Computed values

r²SCAN predicts that F substituting for O in BNbO4 (F-43m) (1 in 16) has a calculated maximum bandgap in the neighbourhood of the Fermi energy of 4.171 eV and a calculated ε(lowest unoccupied) − ε(highest occupied) of 0.467 eV.
HSE gives a neutral Cu-on-S antisite (3-fold site) in ZrCuGaS3 (Cmcm) (36-atom host supercell) a calculated maximum bandgap in the neighbourhood of the Fermi energy of 0.654 eV and a calculated ε(lowest unoccupied) − ε(highest occupied) of 0.000 eV.
r²SCAN gives Sc2InGa2N5 (R-3m) a calculated maximum bandgap in the neighbourhood of the Fermi energy of 1.408 eV and a calculated ε(lowest unoccupied) − ε(highest occupied) of 1.408 eV.
HSEsol gives a neutral Pt-on-Se antisite in HfPtS2Se2 (P-3m1) (24-atom host supercell) a calculated maximum bandgap in the neighbourhood of the Fermi energy of 0.796 eV and a calculated ε(lowest unoccupied) − ε(highest occupied) of 0.796 eV.